First-principles data

NbPdSi (space group Pnma); PBE; N(E) within ~0.4 eV of E_F: 0.584 states/eV per atom
Lu2CoGa8 (space group P4/mmm); r2SCAN; N(E) within ~0.4 eV of E_F: 0.315 states/eV per atom